Computed values

At the dielectric-dependent r²SCAN hybrid on r²SCAN geometries level, Al on In's site at the In core of the 90° Shockley partial in InP [F-43m] (Burgers vector 1/6⟨112⟩, line along ⟨110⟩, glide plane (111), core structure: glide set, with the double-period reconstruction, one defect per 16.7 Å of line) (remark: the same calculation in r2SCAN missed its lab check in Si) shows a defect–dislocation interaction energy at defect charge q = 0, with attraction counted as positive of 0.17 eV.
At the r²SCAN level, an In atom (bonded to 5 O; 3.39 Å from the defect) at an O vacancy holding one H (charge +1; as H on metal; the missing O was bonded to 2 In and 2 Ga; nearest metals Ga at 2.1 Å, In at 2.2 Å, Ga at 2.4 Å, In at 2.9 Å and In at 3.4 Å) in amorphous indium gallium oxide with an atomic In:Ga ratio of 1:1 (remark: such values missed their lab check, which had only other elements; a learned potential made the glass; the structure isn't a minimum in HSE06) shows a ¹¹⁵In NQCC (C_Q) of -121 MHz and a quadrupolar asymmetry parameter η$_Q$ of 0.54.
According to B2GP-PLYP-D3(BJ)//ωB97X-D3(BJ), the gas-phase dissociation TiH(iPr)3 → TiH(iPr)2 + iPr (remark: not checked against measurements) has a bond dissociation energy at 0 K of 2.51 eV.
According to HSE06 ΔSCF on r²SCAN+rVV10 geometries, a C atom (in a molecule with no bond to the surface; bonded to 3 H and O; one of 3 alike) of intact adsorbed Si(nPr)(OMe)3 on SiO$_2$ (amorphous, Si-CH$_3$ coverage 4.1 nm⁻²) (at a coverage of 0.69/nm²) (remark: not checked against measurements; one small patch, and a learned potential made the glass) has a core-level C 1s binding-energy shift (relative to C bonded to 3 H and O in gaseous Si(nPr)(OMe)3, a mean over 3 such atoms) of -0.74 eV.
At the GGA-PBEsol level, interphase-boundary diffusion of C along coincidence-matched Cu(111)/N-terminated WC-prototype TaN(0001) (4:3 coincidence cell, rotation angle 30°, TaN strained by -0.6% and -0.6%) (remark: the same calculation in r2SCAN missed its lab check; an idealized interface) shows an E(substitutional C) − E(most stable C state there) of 0.00 eV and an energy penalty for interstitial occupancy by C relative to its most stable state there of 0.25 eV.
According to r²SCAN molecular dynamics, the recoil ejection of HfF4 from the surface of fluorinated monoclinic HfO$_2$(001) (7.6 bridging fluorine atoms per square nanometre), modified by replacement of O with 2 fluorine atoms, 0.9 per square nanometre (12.74 eV outward normal kick, whole HfF$_4$ moiety with shared ligands, anchored by 3 Hf-O and 3 F-Hf bonds, Hf 1.70 Å below the highest atom, 1.06 nm² cell, 0 K, 1 trajectory) (remark: may be off, as the trajectory didn't conserve energy well) has a change in HfF$_4$ height from 0 to 193.33 fs of 3.51 angstrom and a change in HfF$_4$ height from 0 to 234.68 fs of 4.01 angstrom.
At the r²SCAN level, substitutional In on the Cu sublattice at the (211) twin boundary in θ-CuAl$_2$ (solute on the Cu site 3.1 Å away from the interface plane, boundary area of 0.74 nm² per solute atom) (remark: not checked against measurements; a lower, rearranged form isn't counted) shows an energy of the segregated solute minus that of the solute on a substitutional site in bulk CuAl$_2$ of 0.40 eV.
According to optB86b-vdW on r²SCAN geometries, Ni impurity in elemental tantalum [P4$_2$/mnm] (remark: the same calculation in r2SCAN missed its lab check; this route is in doubt) has an equilibrium activation enthalpy of interstitial diffusion, with its most stable site as the zero of energy of 2.78 eV.